## amorphous CaMgSi2O6, reaction Ca-O + H2 → Ca-H + H-O of one molecule with one Ca-O bond, at one 2.31 Å bond picked for a low transition state, with the attacked Ca bonded to 6 O, and the leaving O to 1 Si and 2 Ca at angles of 108° and 132° to the bond
r2SCAN+rVV10 results
remark: this method missed its lab check on reaction energies; a learned potential made the glass; other bonds change too; the search is unsure in glasses with a metal; the attacked bond doesn't fully break
reaction Gibbs energy at 25 °C and 1 bar partial pressure of each gas: 1.31 eV
reaction Gibbs energy at 400 °C and 1 bar partial pressure of each gas: 1.82 eV
reaction Gibbs energy at 900 °C and 1 bar partial pressure of each gas: 2.51 eV

## cyclo[CH2CH2CH2CH2CH]* → cyclo[CH2CH2CH2CHCH]* + H* on Ir(100)
rev-vdW-DF2 results
remark: not checked against measurements
reaction energy relative to isolated adsorbed species, without coadsorbate interactions: -0.69 eV

## Cu in No. 225, Br–vacancy complex, nearest neighbors of Br: 12 Cu
DFT (r2SCAN) results
remark: not checked against measurements; the small cell strains the interstitial, raising its energy
E_b of interstitial Br to the vacancy (no ZPE, E_b > 0 for attraction): 4.44 eV
ZPE-corrected binding energy of interstitial bromine to the vacancy (positive for attraction): 4.46 eV

## β-Ga2O3 in No. 12, complex formed by Ca substituting for Ga and In substituting for Ga, charge 0, spin 1/2, on the Ga site with 6 O at a mean 2.00 Å and the Ga site with 6 O at a mean 2.00 Å, about C1 symmetry, nucleus: Ga with 6 O at 1.94 to 2.08 Å, 4.39 Å from the atom with the most spin
DD-PBE0 on HSE06 geometries results
remark: the isotropic part lacks core polarization
isotropic hf interaction constant a of ⁶⁹Ga: -8.16 MHz
axial hyperfine coupling constant b of ⁶⁹Ga (with A∥ = a + 2b): 0.71 MHz

## antipolar orthorhombic Pbca Hf0.5Zr0.5O2 with 3.12% uncompensated O vacancies on the O sites, coherent with the (111) plane of the polar phase at 0% biaxial strain, in its own most stable orientation, one SQS supercell (Hf16Zr16O62)
DFT-PBEsol results
remark: not checked against measurements
shortest cell edge in the pseudocubic setting: 5.020 Å
pseudocubic lattice parameter b_pc, with a_pc ≤ b_pc ≤ c_pc: 5.038 Å
longest pseudocubic lattice parameter: 5.234 Å

## Zn adatom on Rh(110)
DFT-PBEsol results
energy change on exchange with a top-layer atom: 0.451 eV

## monoclinic HfO2, complex formed by In substituting for Hf and Nb substituting for Hf, N↑ − N↓ equivalent to 0 μB at q = 0 and 1 μB at q = -1
DFT (r2SCAN) results
remark: this method missed its lab check
ε(0/-1) − E_v: 3.38 eV
E_c − ε(0/-1): 1.21 eV

## uncoated MgO(100) substrate, ordered monolayer of the amine C8H19N (R-NH2 → RNH2*, R = octyl), packing density 3.25 molecules/nm², 2 per supercell
optB88-vdW on rev-vdW-DF2 geometries results
remark: not checked against measurements
monolayer formation energy per molecule from the uncoated substrate and the vapor (negative values favorable): -1.51 eV

## zinc-blende SiGe, complex formed by Sb substituting for Si and the O interstitial, an ordered alloy, charge -1, Cs symmetry, local vibrational mode: the 3rd highest of 8, mostly of atoms other than the defect's O
HSE06 at r2SCAN's lattice results
harmonic mode frequency ω (64-site supercell, Brillouin zone sampled at one point): 457 cm-1

## amorphous In-Ga oxide (In:Ga = 3:1), O atom (bonded to 2 In and 1 Ga; 3.90 Å from the defect) at interstitial H (charge -1; as a hydroxyl; nearest metals Ga at 2.3 Å, Ga at 2.4 Å, In at 2.8 Å, In at 3.0 Å and In at 3.1 Å)
DFT (r2SCAN) results
remark: not checked against measurements; a learned potential made the glass; it may ionize in a larger cell; metals trap two of the electrons, and in HSE06 such forms are almost never as stable as charge +1; without the cell's charged background, about 0.2 eV higher per unit of positive charge; with the core hole its sign may differ
initial-state O 1s core-level shift (CLS) from the mean O binding energy in the defect-free film: -0.58 eV
initial-state O 1s core-level shift (CLS) from the same atom's binding energy in the pristine structure: -0.05 eV

## amorphous InGaZnO_x (In/Ga/Zn molar ratio 3/2/1), In atom (bonded to 6 O; 3.79 Å from the defect) at interstitial H (charge +1; as a hydroxyl; nearest metals Ga at 2.5 Å, In at 2.6 Å, In at 2.7 Å, In at 2.8 Å and In at 2.8 Å)
DFT (r2SCAN) results
remark: such values missed their lab check, which had only other elements; a learned potential made the glass
¹¹⁵In quadrupolar coupling constant C_Q: 167 MHz
quadrupolar asymmetry parameter η_Q: 0.84

## MoO2(acac)2 adsorbed on Mo(110) precovered with 14.3 Zn per nm², 1.75 nm² cell, acac: acetylacetonate
RPBE//rev-vdW-DF2 results
remark: the same calculation in rev-vdW-DF2 missed its lab check on clean surfaces; an adsorbed state may be short-lived; it binds differently on the clean surface
shift in adsorption energy vs. the clean surface (positive if weaker): 2.90 eV

## single interstitial La atom in a-Al3O3N, E_F at midgap
DD-PBE0 on r2SCAN geometries results
remark: not checked against measurements; a learned potential made the glass
stable charge state q: 3 e

## vacancy on a W site near the interface of amorphous HfO2 on monolayer WSe2, 3.2 Å into the monolayer WSe2 from interface 2, at a site bonded to 6 Se, Fermi level at the VBM of monolayer WSe2, against bcc W
r2SCAN+rVV10 results
remark: one site in one model; not checked against measurements
formation energy, charge state +1: 5.40 eV
formation energy, charge state 0: 5.17 eV

## IrO2 in No. 136, vacancy-assisted Zn migration, replacing iridium, with an iridium-site vacancy as its partner
DFT (r2SCAN) results
remark: not checked against measurements; a structure wasn't relaxed in its final electronic state
vacancy–solute binding energy, positive for attraction: 0.02 eV

## amorphous InGaZnO_x (In/Ga/Zn molar ratio 2/1/2), Zn atom (neighbours O at 1.96, 1.98, 2.09, 2.13 and 2.17 Å; nearest metal In at 2.85 Å), quenched sample no. 7, free of defects
r2SCAN ΔSCF results
remark: not checked against measurements; a learned potential made the glass
ΔE_B(Zn 2p) with respect to the pristine-film Zn average: -0.34 eV

## rutile SnO2, Re substituting for Sn, charge +2, spin 1/2, about D2h symmetry, nucleus: Sn with 6 O at 2.04 to 2.14 Å, 3.22 Å from the atom with the most spin, mean of 2 alike
hybrid DFT (HSE06) results
remark: the isotropic part lacks core polarization
principal ¹¹⁹Sn hyperfine coupling constant of smallest magnitude: -849 MHz
¹¹⁹Sn hyperfine A-tensor eigenvalue with the second-largest absolute value: -854 MHz
largest-magnitude ¹¹⁹Sn A-tensor principal component: -919 MHz

## Si vacancy near the interface of nitrided SiO2 on Si0.75Ge0.25(110) strained to Si, 2.7 Å deep in Si0.75Ge0.25 from interface 1, site coordinated by 2 Ge and 2 Si
HISS results
remark: one site in one model; a nearby site is lower; a lower state of another sort isn't counted; the defect moves or rebonds away from this site; includes a wider rearrangement of the stack; its rebonding leaves an atom further out short of a bond; the same calculation in HSE06 missed its lab check
Fermi level position above the Si0.75Ge0.25 VBM where the stable charge state changes between 0 and -1: 1.07 eV

## diamond cubic Si in Fd-3m, Ge on Si's site next to interstitial N, net spin 1 μB at charge 0 and 0 μB at charge -1, in a metastable form at charge 0
hybrid DFT (HSE06) results
remark: such energies were too low in their lab check
vertical PL energy, conduction band electron captured by the defect at q = 0: 0.64 eV
E_abs for electron photoemission to the conduction band from q = -1 (vertical): 0.93 eV
vertical emission energy for radiative hole capture at charge state -1: 0.21 eV
vertical optical transition energy for hole ionization at q = 0: 0.50 eV

## oxidation by H2O2 in the presence of F⁻ in water of the Si-C bond of Si(OH)2F-CH2SiH3, a molecular model of SiC or SiCO, +3 explicit H2O, [preassociated etchant] = 1 M, stepwise oxidation
PBE0-D3(BJ)/SMD//B3LYP-D4 results
remark: this method missed its lab check
Gibbs energy change ΔG for forming the prereaction complex from the separated reactants at 25 °C: 0.5 kJ/mol
ΔG at 25 °C from the separated reactants to the first transition state (Si–O bond formation with hydrogen transfer): 48.8 kJ/mol
relative Gibbs energy of the intermediate adduct (25 °C, separated reactants taken as zero): 41.7 kJ/mol
ΔG of TS2 relative to the separated reactants (C–O formation, Si–C and O–O cleavage, H transfer, 25 °C): 125.7 kJ/mol
ΔG(separated reactants → product complex) at 25 °C: -298.9 kJ/mol

## wurtzite AlN, complex formed by Ga substituting for Al and Li substituting for Al, q = -1, S = 1/2, approximate Cs symmetry
PBEsol on HSE06 geometries results
combined contribution of all aluminum atoms to the net spin magnetisation: 0.02 electrons
combined contribution of all gallium atoms to the net spin magnetisation: 0.00 electrons
combined contribution of all lithium atoms to the net spin magnetisation: 0.02 electrons
combined contribution of all nitrogen atoms to the net spin magnetisation: 0.96 electrons

## O vacancy in the interface region of nitrided SiO2 on Si(001), 0.9 Å into Si from interface 1, 2-fold Si-coordinated site
HISS results
remark: one site in one model; the same calculation in HSE06 missed its lab check
effective Hubbard correlation energy U of the defect at charge -1: -1.40 eV

## AlRu in No. 221, vacancy-assisted Sb migration, starting from Sb_Ru + V_Ru, lowest-energy pair with Sb moved to the Al site
optB86b-vdW on r2SCAN geometries results
remark: not checked against measurements; may not be converged with the cell's size; the host rearranges differently round the pair and the lone vacancy
vacancy–solute binding energy, positive for attraction: 0.54 eV

## clean (110) surface of GaAs, reaction SbH3(g) → SbH2* + H* (dissociative adsorption; SbH2 goes to the Ga atom and H to the As atom) at two bonded surface atoms (bare Ga and bare As), 1.35 nm² slab cell
ωB97M-V//r2SCAN+rVV10 results
remark: r2SCAN+rVV10 missed its lab check on barriers
activation energy with respect to the adsorbed reactant: 1.29 eV
relative energy of the transition state (zero = separated reactants): 0.59 eV
reverse barrier: 1.04 eV